Formula & System & Method & Remark & E_act, referenced to the start of the path [eV] & Transition-state energy relative to the adsorbed products [eV] & Overall activation energy (maximum energy increase from any state to any later state, including desorption) [eV] \\
\hline
a-SiO₂ at a surface coverage of 4.1 OH/nm² & reaction O-H* + O-Mg(EtCp)* → (O)2Mg* + EtCpH (later ligand exchange; following O-H* + Mg(EtCp)2 → O-Mg(EtCp)* + EtCpH; the grafted Mg is bonded to one O and one OH of the surface), 1.45 nm² cell & r²SCAN+rVV10 & this method missed its lab check on barriers; one patch of a glass that a learned potential made & 0.59 & 0.47 & 2.18 \\